First-principles data

CSe$_{2}$ (P4$_{2}$/mnm), starting from the P42/mnm structure by SG4 => calculated bandgap energy 2.12 eV
BaNb$_{2}$O$_{6}$ (Pmma), +1.6% (010) biaxial strain, out-of-plane dimension fixed by EV93 (remark: doubtful: the result may have an error that comes from the set-up or the analysis) => m$_{e}$* 0.66 mₑ